Computed values

Task: estimate the rev-vdW-DF2 result for Cl2 on a distorted clean cubic TaN(100) surface (coverage 0.65 per nm², reacted: split into 2 × Cl (on Ta), 1 Cl-Cl bond opened) (remark: the thin slab distorts; the surface is metastable, as it has a lower form).
Answer: shortest bond from adsorbate Cl to surface Ta 2.36 Å

Task: estimate the rev-vdW-DF2 result for HCl(ads) on clean Ta(110) (intact molecule, surface coverage 0.81 nm^-2) (remark: at best metastable, as a reacted form is lower in r2SCAN+rVV10).
Answer: shortest bond from adsorbate Cl to surface Ta 2.78 Å